| Crystal | Method | Result |
|---|---|---|
| cubic perovskite cesium calcium fluoride | r²SCAN | calculated band gap 8.08 eV |
| rutile-type iridium oxide | r²SCAN | mean density of states in a window of roughly ±0.2 eV centred on E_F 0.491 states/eV per atom |